## Pt2Co4IrPd in P2/m, #10, superlattice with 1/1 periodicity
SevenNet-0 (machine-learned potential) results
volume: 13 Å³ per atom